| Formula | Symmetry | System | Method | Lowest optical phonon at the zone centre (negative if imaginary) [cm⁻¹] |
|---|---|---|---|---|
| tetragonal SrTiO3 | I4/mcm | -1% biaxial strain in the (001) plane | PBE | -149.6 |